First-principles data

With a mean-field microkinetic model on r2SCAN+rVV10//rev-vdW-DF2 (worse than guessing on published processes), we obtain for H2O-based thermal ALD of rhodium on Rh(211) from the acetylacetonate precursor Rh(C2H4)2(acac) (doses: 10 Pa for 2 s then 100 Pa for 10 s, with 5 s purges, acac: acetylacetonate) (remark: this model missed its lab check; every site acts as a step edge in the model; the model has no sink for the precursor's carbon, so any that stays limits growth; saturation is unsure, as dense layers rebuild the surface; the slab's lower magnetic state isn't used; self-limited growth) a net Rh gain per ALD cycle at a substrate temperature of 200 °C of 0.98 atoms/nm², a net Rh gain per ALD cycle at a substrate temperature of 300 °C of 2.2 atoms/nm² and a net Rh gain per ALD cycle at a substrate temperature of 400 °C of 2.7 atoms/nm².
Calculations on thermal ALD of RhSi on Si-terminated MnP-type RhSi(011) (axes b < a < c) from [RhCl(PF3)2]2, then SiHCl3, then H2 (doses: 10 Pa for 2 s then 100 Pa for 10 s then 100 Pa for 10 s, with 5 s purges) with a mean-field microkinetic model on RPBE//rev-vdW-DF2 (worse than guessing on published processes) (remark: this model missed its lab check; growth from the precursor alone may be false; some by-products' volatility is assumed; saturation is unsure, as dense layers rebuild the surface; no growth of RhSi, with solid Rh2P favoured; that may be false, as this functional puts deposition too far uphill; not yet steady) yield a net Rh gain per ALD cycle at a substrate temperature of 200 °C of 0.13 atoms/nm² and a net Si gain per ALD cycle at a substrate temperature of 200 °C of 0.068 atoms/nm².